Calculated properties

* near-interface V_O–H defect in an a-HfO2/ML MoS2 stack, 1.1 Å from interface 1 on the amorphous HfO2 side: r2SCAN+rVV10 (remark: one site in one model; one charge is only metastable; includes a wider rearrangement of the stack; its depth differs with its charge; the same calculation in HSE06 missed its lab check) transition level above valence band of monolayer MoS2 (+1/-2) 2.08 eV, transition level above valence band of monolayer MoS2 (-1/-2) 2.09 eV, transition level above valence band of monolayer MoS2 (-2/-3) 2.45 eV